Simulation summary

* Au4Ag2Cd2Sn (C2/m): DFT (r2SCAN) E_f -0.09 eV per atom
* tetragonal La2Rh2Bi (P4/mbm): PET-OMAD-S (machine-learned potential) E_f -0.79 eV per atom